DFT results

## PtPdSi₂ (Pmn2₁)
r²SCAN results
N(E) within ~0.2 eV of E_F: 0.215 states/eV per atom

## Al (Fm-3m), (001) surface, 8.0 Å film
r2SCAN+D4 results
remark: doubtful
N(E) within ~0.2 eV of E_F: 0.419 states/eV per atom